formula & system & theory & remark & effective CN of P & average bond length l_av of P [Å] & effective CN of O & average bond length l_av of O [Å] \\
\hline
tetragonal (P42/nmc) Hf0.5Zr0.5O2 with Al on 9.38% of the cation sites and P on 9.38% of the cation sites & stress-free, one quasi-random Hf13Zr13Al3P3O64 cell & r²SCAN+rVV10 & the tetragonal cell is distorted, and is tetragonal only on average & 4.0 & 1.555 & 2.8 & 1.990 \\
tetragonal (P42/nmc) Hf0.5Zr0.5O2 with Y on 9.38% of the cation sites and P on 9.38% of the cation sites & stress-free, one quasi-random Hf13Zr13Y3P3O64 cell & r²SCAN+rVV10 & the tetragonal cell is distorted, and is tetragonal only on average & 4.0 & 1.564 & 2.8 & 2.018 \\